We ran r2SCANh on InZn14CuS16 [I-42m] and found that its volume is 20 Å³/atom.
We ran HSE on CuPt-ordered AlGaAs2 and found that its volume is 23 Å³/atom.